Computed values

one Cl atom replacing one O atom in a-InGaZnO4 cooled at a rate of 3 K ps⁻¹, oxygen position formerly bound to one gallium (1.84 Å) and two indium atoms (2.06, 2.12 Å) by HISS (remark: a learned potential made the glass; not checked against measurements; one site in one model) → reaction energy of filling the O vacancy (negative if favourable) (from ½Cl2, charge 0 when empty and +1 when filled, Fermi level at the conduction band minimum) -1.28 eV, reaction energy of filling the O vacancy (negative if favourable) (from ½Cl2, charge +2 when empty and +1 when filled, Fermi level at the conduction band minimum) -2.25 eV